Computed values

ωB97M-V//ωB97X-D3(BJ) gives the product complex for the gas-phase ligand-exchange reaction RhHCl₂ + AlH₃ → RhH₂Cl + AlH₂Cl (triplet) (remark: not checked against measurements) a relative enthalpy at 298 K (vs. separated reactants) of -220.4 kJ/mol.
PBEsol on rescaled r2SCAN geometries predicts that Bᵢ migration in O₂Ru (space group P4₂/mnm) (remark: not checked against measurements; run without spin, though r2SCAN would give the crystal moments) has an E_m along [001] (no ZPE) of 1.33 eV and a migration energy E_m along [001] including r2SCAN ZPE of 1.29 eV.
r2SCAN+rVV10//rev-vdW-DF2 predicts that Al(CH3)3 adsorbed on Al-terminated RuAl(100) precovered with 2.5 Me-amd per nm² (1.61 nm² cell, Me-amd: N,N'-dimethylacetamidinate) (remark: the same calculation in rev-vdW-DF2 missed its lab check on clean surfaces) has an E_ad (negative = bound) of -1.31 eV.
r2SCAN meta-GGA predicts that a Ge dangling bond (backed by three Ge) near the interface of SiO2 on Ge(001) (1.1 Å into the Ge from interface 2, total charge 0, reaction: Ge• + H2O → Ge-OH + H) (remark: one path at one site in one model; the released atom ends up bonded, not free; not checked against measurements) has a reaction energy, ΔE of 1.06 eV.
ωB97X-D3(BJ) predicts that gaseous IrH4F2 (remark: a species has a lower, rearranged form) has a permanent electric dipole moment (μ) of 2.17 D.
PBEsol on r2SCAN+rVV10 geometries predicts that La_Hf at the 180° domain wall on (010) in polar orthorhombic Hf₀.₅Zr₀.₅O₂ (space group Pca2_1) (with the tetragonal pattern kept and the polar layers in register, cations ordered in planes that alternate along c, at -1% biaxial strain across the polar axis, charge -1, defect at (0, 0, 0) of the non-polar parent's cell, one defect per 53 Å² of wall) (remark: not checked against measurements; the wall slides freely from some places; the wall is held partway through a step, so it depends on the defects' spacing; uncorrected for its images' field, which can attract the wall) has a binding energy of the defect to the domain wall, positive for attraction of 0.365 eV.
r2SCAN meta-GGA predicts that orthorhombic Pmc2₁ MgZnO₂ with Nb at 2.6×10²¹ cm⁻³ on 12.5% of Zn sites (ordered alloy, periodic array of neutral dopants, at the undoped r2SCAN lattice, site symmetry m, no spin-orbit coupling) (remark: not checked against measurements; the host is distorted throughout the cell; another form is close in energy, and other methods may prefer it) has a computed mean energy of the lowest majority-spin impurity band in the gap above the valence band edge of 2.69 eV, a computed bottom of the lowest majority-spin impurity band in the gap, above the valence band edge of 2.08 eV, a computed lowest spin-majority gap impurity band, upper edge above the VBM of 2.89 eV, an occupancy of the lowest majority-spin impurity band in the band gap of 100 %, a localisation on the Nb atom of the lowest majority-spin in-gap impurity band of 5 % and a share on Nb's neighbours of the lowest majority-spin impurity band in the gap of 2 %.
r2SCAN meta-GGA predicts that heavily lead-doped 3C-SiC (F-43m, doping concentration 3.0×10²¹ cm⁻³, 6.25% Si-site substitution) (periodic array of neutral dopants, at the undoped r2SCAN lattice, site symmetry -43m) (remark: not checked against measurements) has a mean bond distance between the lead atom and its first neighbours of 2.143 Å, an off-centre displacement of lead of 0.00 Å and an avg. NN bond length of the replaced host atom (undoped) of 1.887 Å.
harmonic transition-state theory on optB88-vdW//rev-vdW-DF2 gives the splitting of surface-bound HI into hydrogen and iodine adatoms on the (110) face of molybdenum precovered with 6.2 bromine atoms per square nanometer (1.12 nm² cell) (remark: the same calculation in rev-vdW-DF2 missed its lab check on clean surfaces' barriers; any barrier to entering the layer is left out; the saddle is mainly another motion than the bond's breaking) a log10 γ (reaction probability per gas-phase collision with the surface, no blocking by the layer, 300 °C) of 0.0.
r2SCAN+rVV10 predicts that the ligand transfer Cl* + Ga(CH3)3 → CH3* + GaCl(CH3)2, which hands CH3 to a top Hf atom (originally bonded to 4 O and 3 Cl) on chlorinated m-HfO₂(1̄11) with 9.2 Cl/nm² (1.31 nm² cell) (remark: includes the strain of a crowded layer; the saddle may be that of another motion) has a zero-point energy contribution to the activation energy from the adsorbed state of 0.07 eV and a ZPE(TS) − ZPE(separated reactants) of 0.11 eV.
transition-state theory on r2SCAN+rVV10 predicts that the reaction Br* + H* → HBr (ligand's removal by adsorbed hydrogen; following HBr → Br* + H*) on Co(0001) clean surface (0.84 nm² cell) (remark: not checked against measurements; a higher saddle may lie on the way; a lower path may exist; the products lie above the transition state) has a log₁₀ of the first-order rate constant for barrier crossing at 100 °C, in s⁻¹ of -15.5, a log₁₀ of the first-order rate constant for barrier crossing at 200 °C, in s⁻¹ of -9.2, a log₁₀ of the first-order rate constant for barrier crossing at 300 °C, in s⁻¹ of -5.0 and a log₁₀ of the first-order rate constant for barrier crossing at 400 °C, in s⁻¹ of -2.1.
rev-vdW-DF2 predicts that subsurface interstitial F under the Si-terminated C49-TiSi2(021) surface (axes a < c < b, the most weakly bound atom of an adsorbed layer of 9.8 F atoms/nm² (8 per cell), with the others left on the surface, most stable site 2.37 to 4.73 Å deep) (remark: this method missed its lab check on pure metals; the real surface would probably be partly covered by its own adatoms) has an E_rel with respect to F_ads of 3.41 eV.